crystal  space group  case  functional  remark  result
1T-TaSe2  -  -0.8% strain applied along the [11-20] axis  rVV10  -  lowest optical phonon at the zone centre (negative if imaginary) 138.8 cm⁻¹
nickel aluminum sulfide (NiAl2S4)  C2/m  -  DFT (LDA)  doubtful: it includes the strain energy of another functional's geometry  formation energy -0.90 eV per atom
Hg4SeTe3  I-42m  on the lattice of Cd4SeTe3  HISS+SOC  -  calculated band gap 0.00 eV
RbNa2Sc3Se6  Cm  -  hybrid DFT (HSE06)  -  calculated smallest direct gap 2.933 eV